First-principles data

According to DFT (PBEsol), polar Pca2₁ HfO2 containing Nd on 12.5% of cation sites together with compensating O-site vacancies on 3.12% of O sites (stress-free, one quasi-random Hf28Nd4O62 cell, single domain, axis 1 the long one and 3 along the polarization as counted from fluorite) (remark: not checked against measurements; the polar phase is strongly distorted) has a piezoelectric strain coefficient d33 of -0.4 pm/V, a piezoelectric strain coefficient d31 of 0.6 pm/V, a piezoelectric strain coefficient d32 of -1.3 pm/V, a piezoelectric strain coefficient d15 of 4.4 pm/V, a piezoelectric strain coefficient d24 of 10.0 pm/V and a piezoelectric strain coefficient d33,f of a laterally clamped film, along c of -0.72 pm/V. According to r2SCAN meta-GGA, polar Pca2₁ Hf0.75Zr0.25O2 containing Ga on 6.25% of cation sites together with compensating O-site vacancies on 1.56% of O sites (stress-free, one quasi-random Hf23Zr7Ga2O63 cell, single domain, axis 1 the long one and 3 along the polarization as counted from fluorite) (remark: not checked against measurements) has a piezoelectric strain coefficient d33 of -1.1 pm/V, a piezoelectric strain coefficient d31 of -5.6 pm/V, a piezoelectric strain coefficient d32 of -2.1 pm/V, a piezoelectric strain coefficient d15 of -5.9 pm/V, a piezoelectric strain coefficient d24 of 9.9 pm/V and a piezoelectric strain coefficient d33,f of a laterally clamped film, along c of -3.15 pm/V. According to r²SCAN+rVV10, Gd-substituted wurtzite Ga0.75Sc0.25N (12.5% cation-site substitution) (stress-free, one quasi-random Ga30Sc12Gd6N48 cell, single domain) (remark: this method missed its lab check) has a piezoelectric strain coefficient d33 of 19.0 pm/V, a piezoelectric strain coefficient d31 of -7.4 pm/V, a piezoelectric strain coefficient d15 of -3.7 pm/V and a piezoelectric strain coefficient d33,f of a laterally clamped film, along c of 10.31 pm/V. At the r2SCAN meta-GGA level, HfO2 (polar orthorhombic, Pca2_1) co-doped with Al on 12.5% and Ti on 6.25% of cation sites, with charge-compensating vacancies on 3.12% of the O sublattice (stress-free, one quasi-random Hf26Al4Ti2O62 cell, single domain, axis 1 the long one and 3 along the polarization as counted from fluorite) (remark: not checked against measurements; the polar phase is strongly distorted; uncertain, as one strain is very soft) shows a piezoelectric strain coefficient d33 of -5.0 pm/V, a piezoelectric strain coefficient d31 of -8.2 pm/V, a piezoelectric strain coefficient d32 of -0.1 pm/V, a piezoelectric strain coefficient d15 of -14.9 pm/V and a piezoelectric strain coefficient d24 of 11.1 pm/V. According to r2SCAN meta-GGA, polar Pca2₁ ZrO2 containing Dy on 12.5% of cation sites together with compensating O-site vacancies on 3.12% of O sites (stress-free, one quasi-random Zr28Dy4O62 cell, single domain, axis 1 the long one and 3 along the polarization as counted from fluorite) (remark: not checked against measurements; a more distorted form of the stress-free polar phase is lower) has a piezoelectric strain coefficient d33 of -1.3 pm/V, a piezoelectric strain coefficient d31 of -0.3 pm/V, a piezoelectric strain coefficient d32 of -2.8 pm/V, a piezoelectric strain coefficient d15 of -0.3 pm/V, a piezoelectric strain coefficient d24 of 11.3 pm/V and a piezoelectric strain coefficient d33,f of a laterally clamped film, along c of -2.39 pm/V. At the r2SCAN meta-GGA level, wurtzite Al0.67Sc0.33N with Ca on 12.5% of the cation sites and compensating vacancies on 4.17% of the N sites (stress-free, one quasi-random Al26Sc16Ca6N46 cell, single domain) (remark: the same calculation in r2SCAN+rVV10 missed its lab check; linear only in small strains) shows a piezoelectric strain coefficient d33 of 41.1 pm/V, a piezoelectric strain coefficient d31 of -14.6 pm/V, a piezoelectric strain coefficient d15 of -2.9 pm/V and a piezoelectric strain coefficient d33,f of a laterally clamped film, along c of 19.19 pm/V. According to HSE06 hybrid DFT, Ca and Ta co-doped wurtzite AlN (8.33% and 4.17% of cation sites, respectively) (stress-free, one quasi-random Al42Ca4Ta2N48 cell, single domain) (remark: the same calculation in r2SCAN+rVV10 missed its lab check) has a piezoelectric strain coefficient d33 of 8.2 pm/V, a piezoelectric strain coefficient d31 of -3.2 pm/V, a piezoelectric strain coefficient d15 of -3.1 pm/V and a piezoelectric strain coefficient d33,f of a laterally clamped film, along c of 5.67 pm/V. According to r²SCAN+rVV10, Pca2_1 ZrO2:Ta with 12.5% Ta and 3.12% charge-compensating vacancies, both on the cation sublattice (stress-free, one quasi-random Zr27Ta4O64 cell, single domain, axis 1 the long one and 3 along the polarization as counted from fluorite) (remark: not checked against measurements) has a piezoelectric strain coefficient d33 of -3.7 pm/V, a piezoelectric strain coefficient d31 of -3.3 pm/V, a piezoelectric strain coefficient d32 of -3.0 pm/V, a piezoelectric strain coefficient d15 of -3.0 pm/V, a piezoelectric strain coefficient d24 of 10.6 pm/V and a piezoelectric strain coefficient d33,f of a laterally clamped film, along c of -5.69 pm/V. According to DFT (PBEsol), polar Pca2₁ Hf0.5Zr0.5O2 containing Yb on 6.25% of cation sites together with compensating O-site vacancies on 1.56% of O sites (stress-free, one quasi-random Hf15Zr15Yb2O63 cell, single domain, axis 1 the long one and 3 along the polarization as counted from fluorite) (remark: not checked against measurements) has a piezoelectric strain coefficient d33 of -2.1 pm/V, a piezoelectric strain coefficient d31 of -1.6 pm/V, a piezoelectric strain coefficient d32 of -2.5 pm/V, a piezoelectric strain coefficient d15 of -2.3 pm/V, a piezoelectric strain coefficient d24 of 8.6 pm/V and a piezoelectric strain coefficient d33,f of a laterally clamped film, along c of -3.48 pm/V. At the r²SCAN+rVV10 level, wurtzite AlN with Be on 18.8% of the cation sites and compensating vacancies on 6.25% of the N sites (stress-free, one quasi-random Al39Be9N45 cell, single domain) (remark: this method missed its lab check) shows a piezoelectric strain coefficient d33 of 5.7 pm/V, a piezoelectric strain coefficient d31 of -2.3 pm/V, a piezoelectric strain coefficient d15 of -2.3 pm/V and a piezoelectric strain coefficient d33,f of a laterally clamped film, along c of 4.27 pm/V. According to DFT-LDA, wz-AlN:B (8.33 at.% of cations) with B in unbroken [0001] columns (stress-free, Al44B4N48 cell, single domain) (remark: the same calculation in r2SCAN+rVV10 missed its lab check) has a piezoelectric strain coefficient d33 of 5.8 pm/V, a piezoelectric strain coefficient d31 of -2.4 pm/V, a piezoelectric strain coefficient d15 of -2.5 pm/V and a piezoelectric strain coefficient d33,f of a laterally clamped film, along c of 4.38 pm/V. According to DFT (PBEsol), wurtzite Zn0.67Mg0.33O with Y on 4.17% of the cation sites and compensating vacancies on 2.08% of the cation sites (stress-free, one quasi-random Zn29Mg16Y2O48 cell, single domain) (remark: the same calculation in r2SCAN+rVV10 missed its lab check) has a piezoelectric strain coefficient d33 of 20.2 pm/V, a piezoelectric strain coefficient d31 of -8.4 pm/V, a piezoelectric strain coefficient d15 of -9.7 pm/V and a piezoelectric strain coefficient d33,f of a laterally clamped film, along c of 10.19 pm/V. At the r²SCAN+rVV10 level, polar orthorhombic (Pca21) ZrO2 with Sr on 3.12% of the cation sites and compensating vacancies on 1.56% of the O sites (stress-free, one quasi-random Zr31SrO63 cell, single domain, axis 1 the long one and 3 along the polarization as counted from fluorite) (remark: not checked against measurements) shows a piezoelectric strain coefficient d33 of -2.6 pm/V, a piezoelectric strain coefficient d31 of -1.9 pm/V, a piezoelectric strain coefficient d32 of -3.9 pm/V, a piezoelectric strain coefficient d15 of -3.0 pm/V, a piezoelectric strain coefficient d24 of 7.7 pm/V and a piezoelectric strain coefficient d33,f of a laterally clamped film, along c of -4.48 pm/V. According to DFT-LDA, polar orthorhombic (Pca21) ZrO2 with Y on 12.5% of the cation sites and F on 6.25% of the anion sites (stress-free, one quasi-random Zr28Y4O60F4 cell, single domain, axis 1 the long one and 3 along the polarization as counted from fluorite) (remark: not checked against measurements) has a piezoelectric strain coefficient d33 of -3.1 pm/V, a piezoelectric strain coefficient d31 of -0.2 pm/V, a piezoelectric strain coefficient d32 of -2.3 pm/V, a piezoelectric strain coefficient d15 of -1.1 pm/V, a piezoelectric strain coefficient d24 of 8.9 pm/V and a piezoelectric strain coefficient d33,f of a laterally clamped film, along c of -4.07 pm/V. At the r²SCAN+rVV10 level, HfO2 in the polar orthorhombic Pca2_1 structure with Si replacing 6.25% of the cations, the dopants filling adjacent (001) cation planes of the polar phase in turn (stress-free, Hf30Si2O64 cell, single domain, axis 1 the long one and 3 along the polarization as counted from fluorite) (remark: not checked against measurements; uncertain, as one strain is very soft) shows a piezoelectric strain coefficient d33 of -1.9 pm/V, a piezoelectric strain coefficient d31 of -5.0 pm/V, a piezoelectric strain coefficient d32 of -0.9 pm/V, a piezoelectric strain coefficient d15 of -5.7 pm/V and a piezoelectric strain coefficient d24 of 6.3 pm/V. At the DFT (PBEsol) level, wurtzite AlN with Li on 4.17% of the cation sites and Ti on 8.33% of the cation sites (stress-free, one quasi-random Al42Ti4Li2N48 cell, single domain) (remark: the same calculation in r2SCAN+rVV10 missed its lab check) shows a piezoelectric strain coefficient d33 of 8.4 pm/V, a piezoelectric strain coefficient d31 of -3.3 pm/V, a piezoelectric strain coefficient d15 of -2.9 pm/V and a piezoelectric strain coefficient d33,f of a laterally clamped film, along c of 5.86 pm/V. At the r²SCAN+rVV10 level, Al-substituted wurtzite Ga0.75Sc0.25N (8.33% cation-site substitution) (stress-free, one quasi-random Ga32Sc12Al4N48 cell, single domain) (remark: this method missed its lab check) shows a piezoelectric strain coefficient d33 of 9.4 pm/V, a piezoelectric strain coefficient d31 of -3.8 pm/V, a piezoelectric strain coefficient d15 of -3.3 pm/V and a piezoelectric strain coefficient d33,f of a laterally clamped film, along c of 6.00 pm/V. According to r²SCAN+rVV10, wurtzite AlN with Li on 4.17% of the cation sites and Hf on 8.33% of the cation sites (stress-free, one quasi-random Al42Hf4Li2N48 cell, single domain) (remark: this method missed its lab check) has a piezoelectric strain coefficient d33 of 8.2 pm/V, a piezoelectric strain coefficient d31 of -3.2 pm/V, a piezoelectric strain coefficient d15 of -2.8 pm/V and a piezoelectric strain coefficient d33,f of a laterally clamped film, along c of 5.85 pm/V. At the r²SCAN+rVV10 level, wurtzite AlN with Li on 16.7% of the cation sites and Ta on 16.7% of the cation sites (stress-free, one quasi-random Al32Li8Ta8N48 cell, single domain) (remark: this method missed its lab check; uncertain, as one strain is very soft; functionals disagree widely) shows a piezoelectric strain coefficient d33 of 33.8 pm/V. According to r²SCAN+rVV10, wurtzite GaN with Mg on 8.33% of the cation sites and Sn on 8.33% of the cation sites (stress-free, one quasi-random Ga40Mg4Sn4N48 cell, single domain) (remark: this method missed its lab check) has a piezoelectric strain coefficient d33 of 3.8 pm/V, a piezoelectric strain coefficient d31 of -1.9 pm/V, a piezoelectric strain coefficient d15 of -3.9 pm/V and a piezoelectric strain coefficient d33,f of a laterally clamped film, along c of 2.79 pm/V. According to r²SCAN+rVV10, B and Lu co-doped wurtzite AlN (16.7% and 16.7% of cation sites, respectively) (stress-free, one quasi-random Al32B8Lu8N48 cell, single domain) (remark: this method missed its lab check) has a piezoelectric strain coefficient d33 of 9.4 pm/V, a piezoelectric strain coefficient d31 of -3.9 pm/V, a piezoelectric strain coefficient d15 of -2.3 pm/V and a piezoelectric strain coefficient d33,f of a laterally clamped film, along c of 5.98 pm/V. At the r2SCAN meta-GGA level, Li and B co-doped wurtzite ZnO (4.17% and 4.17% of cation sites, respectively) (stress-free, one quasi-random Zn44Li2B2O48 cell, single domain) (remark: the same calculation in r2SCAN+rVV10 missed its lab check) shows a piezoelectric strain coefficient d33 of 10.7 pm/V, a piezoelectric strain coefficient d31 of -5.3 pm/V, a piezoelectric strain coefficient d15 of -12.0 pm/V and a piezoelectric strain coefficient d33,f of a laterally clamped film, along c of 5.54 pm/V. According to DFT (PBEsol), Zn-substituted wurtzite BeO (4.17% cation-site substitution) (stress-free, one quasi-random Be46Zn2O48 cell, single domain) (remark: not checked against measurements) has a piezoelectric strain coefficient d33 of 1.2 pm/V, a piezoelectric strain coefficient d31 of -0.7 pm/V, a piezoelectric strain coefficient d15 of -0.8 pm/V and a piezoelectric strain coefficient d33,f of a laterally clamped film, along c of 0.91 pm/V. According to DFT (PBEsol), Nd-substituted wurtzite AlN (4.17% cation-site substitution) (stress-free, one quasi-random Al46Nd2N48 cell, single domain) (remark: the same calculation in r2SCAN+rVV10 missed its lab check) has a piezoelectric strain coefficient d33 of 6.7 pm/V, a piezoelectric strain coefficient d31 of -2.8 pm/V, a piezoelectric strain coefficient d15 of -4.0 pm/V and a piezoelectric strain coefficient d33,f of a laterally clamped film, along c of 4.85 pm/V. At the DFT-LDA level, polar Pca2₁ Hf0.5Zr0.5O2 containing La on 6.25% of cation sites together with compensating O-site vacancies on 1.56% of O sites (stress-free, one quasi-random Hf15Zr15La2O63 cell, single domain, axis 1 the long one and 3 along the polarization as counted from fluorite) (remark: not checked against measurements) shows a piezoelectric strain coefficient d33 of -3.4 pm/V, a piezoelectric strain coefficient d31 of -0.8 pm/V, a piezoelectric strain coefficient d32 of -2.8 pm/V, a piezoelectric strain coefficient d15 of -2.1 pm/V, a piezoelectric strain coefficient d24 of 8.1 pm/V and a piezoelectric strain coefficient d33,f of a laterally clamped film, along c of -4.71 pm/V. At the HSE06 hybrid DFT level, wurtzite GaN with Zn on 12.5% of the cation sites and Mo on 4.17% of the cation sites (stress-free, one quasi-random Ga40Zn6Mo2N48 cell, single domain) (remark: the same calculation in r2SCAN+rVV10 missed its lab check) shows a piezoelectric strain coefficient d33 of 2.8 pm/V, a piezoelectric strain coefficient d31 of -1.4 pm/V, a piezoelectric strain coefficient d15 of -2.5 pm/V and a piezoelectric strain coefficient d33,f of a laterally clamped film, along c of 2.05 pm/V. At the DFT (PBEsol) level, wurtzite GaN with Er on 8.33% of the cation sites (stress-free, one quasi-random Ga44Er4N48 cell, single domain) (remark: the same calculation in r2SCAN+rVV10 missed its lab check) shows a piezoelectric strain coefficient d33 of 4.8 pm/V, a piezoelectric strain coefficient d31 of -2.2 pm/V, a piezoelectric strain coefficient d15 of -3.5 pm/V and a piezoelectric strain coefficient d33,f of a laterally clamped film, along c of 3.28 pm/V. At the HSE06 hybrid DFT level, Hf0.5Zr0.5O2 (polar orthorhombic, Pca2_1) co-doped with Al on 6.25% and Ge on 3.12% of cation sites, with charge-compensating vacancies on 1.56% of the O sublattice (stress-free, one quasi-random Zr15Hf14Al2GeO63 cell, single domain, axis 1 the long one and 3 along the polarization as counted from fluorite) (remark: not checked against measurements; the polar phase is strongly distorted; uncertain, as one strain is very soft) shows a piezoelectric strain coefficient d33 of -1.8 pm/V, a piezoelectric strain coefficient d31 of -7.6 pm/V, a piezoelectric strain coefficient d32 of -1.7 pm/V, a piezoelectric strain coefficient d15 of -9.4 pm/V and a piezoelectric strain coefficient d24 of 11.1 pm/V. At the r²SCAN+rVV10 level, Li and Si co-doped wurtzite GaN (8.33% and 16.7% of cation sites, respectively) (stress-free, one quasi-random Ga36Si8Li4N48 cell, single domain) (remark: this method missed its lab check) shows a piezoelectric strain coefficient d33 of 2.7 pm/V, a piezoelectric strain coefficient d31 of -1.3 pm/V, a piezoelectric strain coefficient d15 of -2.9 pm/V and a piezoelectric strain coefficient d33,f of a laterally clamped film, along c of 2.08 pm/V. At the HSE06 hybrid DFT level, polar orthorhombic (Pca21) ZrO2 with Bi on 6.25% of the cation sites and compensating vacancies on 1.56% of the O sites (stress-free, one quasi-random Zr30Bi2O63 cell, single domain, axis 1 the long one and 3 along the polarization as counted from fluorite) (remark: not checked against measurements) shows a piezoelectric strain coefficient d33 of -1.3 pm/V, a piezoelectric strain coefficient d31 of -5.4 pm/V, a piezoelectric strain coefficient d32 of -2.8 pm/V, a piezoelectric strain coefficient d15 of -5.6 pm/V, a piezoelectric strain coefficient d24 of 6.9 pm/V and a piezoelectric strain coefficient d33,f of a laterally clamped film, along c of -3.57 pm/V. At the DFT (PBEsol) level, polar orthorhombic (Pca2_1) Hf0.5Zr0.5O2, Si on 6.25% of cation sites, uncompensated O vacancies on 3.12% of O sites (stress-free, one quasi-random Hf15Zr15Si2O62 cell, single domain, axis 1 the long one and 3 along the polarization as counted from fluorite) (remark: not checked against measurements; the polar phase is strongly distorted; uncertain, as one strain is very soft; functionals disagree widely) shows a piezoelectric strain coefficient d33 of -3.7 pm/V. At the r²SCAN+rVV10 level, Er-substituted wurtzite GaN (33.3% cation-site substitution) (stress-free, one quasi-random Ga32Er16N48 cell, single domain) (remark: this method missed its lab check) shows a piezoelectric strain coefficient d33 of 15.3 pm/V, a piezoelectric strain coefficient d31 of -6.6 pm/V, a piezoelectric strain coefficient d15 of -5.1 pm/V and a piezoelectric strain coefficient d33,f of a laterally clamped film, along c of 8.16 pm/V.